Simulation summary

At the GGA-PBEsol level, Ba4IrCuZn2 (P-6m2, No. 187) (remark: without LO-TO splitting) shows a highest phonon wavenumber at q = 0 (without LO–TO splitting) of 186 cm⁻¹.

At the r²SCAN level, MnAu2Ga (Fm-3m) (remark: without LO-TO splitting) shows a highest phonon wavenumber at q = 0 (without LO–TO splitting) of 164 cm⁻¹.

According to PET-OMat-S (machine-learned potential), BaCu2Si (Pmmn) (remark: without LO-TO splitting) has a highest phonon wavenumber at q = 0 (without LO–TO splitting) of 321 cm⁻¹.

According to PET-OMat-S (machine-learned potential), Mn3C2 (R-3c, No. 167) (remark: without LO-TO splitting) has a highest phonon wavenumber at q = 0 (without LO–TO splitting) of 651 cm⁻¹.

According to PET-OMat-S (machine-learned potential), FeCo3Pd2 (P3m1, No. 156) (remark: without LO-TO splitting) has a highest phonon wavenumber at q = 0 (without LO–TO splitting) of 285 cm⁻¹.

At the GGA-PBEsol level, RuCu2Al3 (P4/mmm) (remark: without LO-TO splitting) shows a highest phonon wavenumber at q = 0 (without LO–TO splitting) of 394 cm⁻¹.

At the GGA-PBEsol level, Sr2Cu (C2/m) (remark: without LO-TO splitting) shows a highest phonon wavenumber at q = 0 (without LO–TO splitting) of 178 cm⁻¹.

At the EAM (force field) level, TaMo8 (I4/mmm, No. 139) (remark: without LO-TO splitting) shows a highest phonon wavenumber at q = 0 (without LO–TO splitting) of 252 cm⁻¹.

At the GGA-PBEsol level, Na2ThP2 (P-3m1, No. 164) (remark: without LO-TO splitting) shows a highest phonon wavenumber at q = 0 (without LO–TO splitting) of 259 cm⁻¹.

At the MEAM (force field) level, PtCu6 (I4/mmm, No. 139) (remark: doubtful: it relaxed to a cell whose proportions differ from the given one's by over 8%; without LO-TO splitting) shows a highest phonon wavenumber at q = 0 (without LO–TO splitting) of 216 cm⁻¹.

According to PET-OMAD-S+D3(BJ) (machine-learned potential), Sb2STe2 (P2/m, No. 10) (remark: without LO-TO splitting) has a highest phonon wavenumber at q = 0 (without LO–TO splitting) of 222 cm⁻¹.

At the PET-OMat-S (machine-learned potential) level, Ag3AsSe4 (Pmn2_1, No. 31) (remark: without LO-TO splitting) shows a highest phonon wavenumber at q = 0 (without LO–TO splitting) of 240 cm⁻¹.

At the SevenNet-l3i5 (machine-learned potential) level, NbRuCu (I4mm, No. 107) (remark: without LO-TO splitting) shows a highest phonon wavenumber at q = 0 (without LO–TO splitting) of 241 cm⁻¹.

At the PET-OMat-S (machine-learned potential) level, Y2Rh3Si (P63/mmc) (remark: without LO-TO splitting) shows a highest phonon wavenumber at q = 0 (without LO–TO splitting) of 316 cm⁻¹.

According to GGA-PBEsol, InAl4PAs4 (Cm, No. 8) (remark: without LO-TO splitting) has a highest phonon wavenumber at q = 0 (without LO–TO splitting) of 410 cm⁻¹.

According to PET-OMat-S (machine-learned potential), Mn2Pd3Au6 (C2/m, No. 12) (remark: without LO-TO splitting) has a highest phonon wavenumber at q = 0 (without LO–TO splitting) of 166 cm⁻¹.

According to PET-OMat-S (machine-learned potential), SrAu2Ga2Sn (P-3m1, No. 164) (remark: without LO-TO splitting) has a highest phonon wavenumber at q = 0 (without LO–TO splitting) of 150 cm⁻¹.

At the GGA-PBEsol level, Pd6AlSn2 (P-62m, No. 189) (remark: without LO-TO splitting) shows a highest phonon wavenumber at q = 0 (without LO–TO splitting) of 351 cm⁻¹.

At the GGA-PBEsol level, NaSrBi (P-62m, No. 189) (remark: without LO-TO splitting) shows a highest phonon wavenumber at q = 0 (without LO–TO splitting) of 192 cm⁻¹.

According to PET-OMAD-S (machine-learned potential), SrScSn (P4/nmm, No. 129) (remark: without LO-TO splitting) has a highest phonon wavenumber at q = 0 (without LO–TO splitting) of 205 cm⁻¹.

According to GGA-PBEsol, MgSn4Te5 (R-3m) (remark: without LO-TO splitting) has a highest phonon wavenumber at q = 0 (without LO–TO splitting) of 199 cm⁻¹.

At the GGA-PBEsol level, RbKAg2Te2 (P-3m1) (remark: without LO-TO splitting) shows a highest phonon wavenumber at q = 0 (without LO–TO splitting) of 144 cm⁻¹.

At the rVV10 level, Hf3PtSe8 (C2/m, No. 12) (remark: without LO-TO splitting) shows a highest phonon wavenumber at q = 0 (without LO–TO splitting) of 219 cm⁻¹.

According to SevenNet-l3i5 (machine-learned potential), VFe4Pt5 (P4/mmm, No. 123) (remark: without LO-TO splitting) has a highest phonon wavenumber at q = 0 (without LO–TO splitting) of 288 cm⁻¹.